First-principles data

- Sb4(P2Se6)3 (P21/c), self-trapped electron: r2SCAN+rVV10 self-trapping energy EST 0.09 eV, trap level below the conduction band edge 0.42 eV, distortion energy E_dist 0.33 eV
- BiCoSe (P2₁3), self-trapped electron polaron: r2SCAN (remark: no self-trapped carrier was found) self-trapping energy EST 0.00 eV
- C₈H₈Cu₂N₈ (P2₁/c), self-trapped hole (STH): r2SCAN+rVV10 self-trapping energy EST 0.20 eV, level energy relative to the VBM (E − E_VBM) 0.77 eV, distortion energy E_dist 0.57 eV
- RbDyO₂ (R-3m), self-trapped electron polaron: r2SCAN (remark: no self-trapped carrier was found) self-trapping energy EST 0.00 eV
- Mg3Al14O24 (Cm), self-trapped hole: r2SCAN self-trapping energy EST 1.22 eV, level energy relative to the VBM (E − E_VBM) 2.59 eV, distortion energy E_dist 1.37 eV
- Ag2GaAlO4 (P-3m1), self-trapped electron: r2SCAN (remark: no self-trapped carrier was found) self-trapping energy EST 0.00 eV
- orthorhombic cadmium diphosphide, self-trapped hole (STH): r2SCAN (remark: no self-trapped carrier was found) self-trapping energy EST 0.00 eV
- Ag2InGaS4 (I-4), self-trapped electron: r2SCAN (remark: no self-trapped carrier was found) self-trapping energy EST 0.00 eV
- CdIn₄As₄S (R3m), self-trapped hole (STH): r2SCAN+rVV10 (remark: no self-trapped carrier was found) self-trapping energy EST 0.00 eV
- AgCuAl₂S₄ (I-42m), self-trapped hole (STH): r2SCAN (remark: no self-trapped carrier was found) self-trapping energy EST 0.00 eV
- Au2(Se2O5)(SeO3)2 (C2/c), self-trapped electron: r2SCAN self-trapping energy EST 0.47 eV, trap level below the conduction band edge 1.19 eV, distortion energy E_dist 0.72 eV, activation energy for hopping 0.22 eV
- langasite-type La₃Ga₅SnO₁₄, self-trapped hole (STH): r2SCAN (remark: By its imaginary polar vibration the perfect crystal would distort at 0 K, and these numbers are for the undistorted form) self-trapping energy EST 0.78 eV, level energy relative to the VBM (E − E_VBM) 2.13 eV, distortion energy E_dist 1.30 eV, activation energy for hopping 0.33 eV
- La₃AgO₆ (P2/m), self-trapped hole (STH): r2SCAN self-trapping energy EST 0.34 eV, level energy relative to the VBM (E − E_VBM) 1.44 eV, distortion energy E_dist 1.10 eV
- HgCdTe2 (P-4m2), self-trapped electron: r2SCAN+rVV10 (remark: no self-trapped carrier was found) self-trapping energy EST 0.00 eV
- ZnZrNb₂O₈ (P2), self-trapped electron polaron: r2SCAN self-trapping energy EST 0.51 eV, trap level below the conduction band edge 1.34 eV, distortion energy E_dist 0.83 eV, activation energy for hopping 0.22 eV
- C₂₈H₁₆Cu₂FeN₁₂ (P-1), self-trapped electron polaron: r2SCAN+rVV10 self-trapping energy EST 0.13 eV, trap level below the conduction band edge 0.35 eV, distortion energy E_dist 0.22 eV
- InSiTe3 (P-31m), self-trapped electron: r2SCAN+rVV10 (remark: no self-trapped carrier was found) self-trapping energy EST 0.00 eV
- Ag₂BeGeSe₄ (I-4), self-trapped hole (STH): r2SCAN (remark: no self-trapped carrier was found) self-trapping energy EST 0.00 eV
- GeAs₂O₄ (P2₁/c), self-trapped hole (STH): r2SCAN self-trapping energy EST 0.59 eV, level energy relative to the VBM (E − E_VBM) 1.74 eV, distortion energy E_dist 1.15 eV, activation energy for hopping 0.22 eV
- SiO₂ (silica) (I-42d), self-trapped hole (STH): r2SCAN self-trapping energy EST 0.85 eV, level energy relative to the VBM (E − E_VBM) 1.98 eV, distortion energy E_dist 1.13 eV
- scheelite-type SrZnF₄, self-trapped hole (STH): r2SCAN self-trapping energy EST 1.53 eV, level energy relative to the VBM (E − E_VBM) 3.27 eV, distortion energy E_dist 1.74 eV, activation energy for hopping 0.57 eV
- AgSnO(PO₄) (C2/c), self-trapped hole (STH): r2SCAN self-trapping energy EST 0.87 eV, level energy relative to the VBM (E − E_VBM) 1.90 eV, distortion energy E_dist 1.03 eV, activation energy for hopping 0.35 eV
- BaAl(BO₃)F₂ (BABF) (P-62c), self-trapped hole (STH): r2SCAN self-trapping energy EST 1.19 eV, level energy relative to the VBM (E − E_VBM) 2.92 eV, distortion energy E_dist 1.73 eV
- Mg₂TiO₄ (magnesium orthotitanate) (P4₁22), self-trapped hole (STH): r2SCAN self-trapping energy EST 0.76 eV, level energy relative to the VBM (E − E_VBM) 2.24 eV, distortion energy E_dist 1.48 eV, activation energy for hopping 0.23 eV
- Sr₄O(SeO₃)Se₂ (Pm), self-trapped electron polaron: r2SCAN self-trapping energy EST 0.39 eV, trap level below the conduction band edge 2.18 eV, distortion energy E_dist 1.79 eV, activation energy for hopping 0.27 eV
- CuAlSeS (I2₁2₁2₁), self-trapped electron polaron: r2SCAN (remark: no self-trapped carrier was found) self-trapping energy EST 0.00 eV
- MgGeSb2 (I-42d), self-trapped electron: r2SCAN+rVV10 (remark: no self-trapped carrier was found) self-trapping energy EST 0.00 eV
- YBiO₃ (R3c), self-trapped electron polaron: r2SCAN self-trapping energy EST 0.79 eV, trap level below the conduction band edge 2.72 eV, distortion energy E_dist 1.93 eV, activation energy for hopping 0.79 eV
- B (boron) (Pnnm), self-trapped hole (STH): r2SCAN (remark: no self-trapped carrier was found) self-trapping energy EST 0.00 eV
- C₇H₆N₄Zn (C2/c), self-trapped electron polaron: r2SCAN+rVV10 self-trapping energy EST 0.14 eV, trap level below the conduction band edge 0.56 eV, distortion energy E_dist 0.42 eV
- Be₂Te₇Cl₆ (Pnnm), self-trapped electron polaron: r2SCAN+rVV10 self-trapping energy EST 0.17 eV, trap level below the conduction band edge 0.75 eV, distortion energy E_dist 0.58 eV, activation energy for hopping 0.16 eV
- TiSnO₄ (Cm), self-trapped hole (STH): r2SCAN self-trapping energy EST 0.37 eV, level energy relative to the VBM (E − E_VBM) 1.53 eV, distortion energy E_dist 1.16 eV